DFT results

| compound | space group | functional | remark | DOS near E_F (about ±0.2 eV) [states/eV per atom] |
|---|---|---|---|---|
| HgZnSb | P4/nmm | DFT-LDA | doubtful | 0.282 |